First-principles data

When NbW2Mo9 (space group Immm) (+0.75% biaxial strain in the (010) plane) is calculated with DFT-r2SCAN, the lattice constant a is 4.511 Å, the unit cell dimension b is 8.887 Å, the lattice parameter c is 9.569 Å, the ρ_calc is 11.46 g/cm^3, the average nearest-neighbour interatomic distance is 2.716 Å and the minimum distance from W to its nearest neighbors is 2.725 Å.
We ran DFT (LDA) on K2BaTa2O7 (space group I4/mmm) and found that its average electron effective mass is 0.42 m₀.
We ran DFT-HSE06 on Cu2Ga3 (space group P-3m1) (+0.75% strain applied along the [0001] axis) (remark: without LO-TO splitting) and found that its top zone-centre optical mode is 215 cm-1.
We ran PET-MAD-S 1.6 (machine-learned potential) on Cs2Rb2Au2AsP (space group Pm) and found that its formation energy is -0.58 eV atom⁻¹.
We ran PET-OMat-S (machine-learned potential) on Ca2PdAu (space group Fm-3m) (+0.5% biaxial strain in the (110) plane) and found that its lowest zone-center optical phonon frequency (negative if imaginary) is 45.15 cm-1.
When Zn5S2Se2Te (space group R3m) (+1.5% biaxial strain in the (10-10) plane) is calculated with r2SCAN+D3(BJ), the average volume per atom is 22.6 Å³/atom.
When BaTiRuAs2 (space group I-4m2) is calculated with DFT-HSE06 (remark: doubtful: it includes the strain energy of another functional's geometry), the formation energy is -0.99 eV atom⁻¹.
When V2WMo (space group Fm-3m) (cell parameters taken from Ta2WMo) is calculated with OFR2, the calculated energy band gap is 0.00 eV.
Measurements on unstrained PdAl (cubic, Pm-3m) find a density of 7.812 g/cm³ (phase stable above 1128 K, X-ray). We ran DFT-r2SCAN on B2 PdAl (space group Pm-3m) (-1.2% biaxial strain in the (001) plane) (remark: doubtful: the k-mesh, or the interpolation on it, may be too coarse) and found that its ρ_calc is 7.833 g/cm^3, its average nearest-neighbour interatomic distance is 2.639 Å, its minimum distance from Pd to its nearest neighbors is 2.639 Å, its maximum first-shell Pd–neighbour separation r_max is 2.639 Å and its strain perpendicular to the (001) plane is 1.952 %.
When NbSnSeTe3 (space group P3m1) is calculated with r2SCAN+rVV10, the ρ_calc is 6.658 g/cm^3, the average nearest-neighbour interatomic distance is 2.855 Å, the lattice constant a is 3.655 Å, the lattice parameter c is 14.52 Å and the mean distance between the tin site and the 6 closest atoms is 3.027 Å.
We ran rSCAN on NaIrSe2 (space group P-3m1) and found that its average electron effective mass is 0.32 m₀.
When TaSi4C5 (space group Cm) is calculated with PET-OMat-S (machine-learned potential), the lowest zone-center optical phonon frequency (negative if imaginary) is 67.70 cm-1.
When Hg2Cd2SeTe3 (space group Fmm2) is calculated with DFT-r2SCAN, the lowest zone-center optical phonon frequency (negative if imaginary) is 20.97 cm-1, the directionally averaged lattice thermal conductivity κL at 300 K is 1.014 W m-1 K-1 and the isotopically pure lattice thermal conductivity κ_pure at 300 K, averaged over x, y and z is 1.016 W m-1 K-1.
We ran PET-OMat-S (machine-learned potential) on SrPdZn3 (space group I4mm) and found that its compression modulus is 54 GPa.
We ran GW (G0W0@HSE06) on CaWO4 (space group P2/c) and found that its calculated Eg^dir is 6.002 eV.
When Pb7SnS8 (space group P4/mmm) is calculated with DFT-r2SCAN (remark: doubtful: the gap is so narrow that the bands may be crossed or inverted), the calculated Eg^dir is 0.135 eV.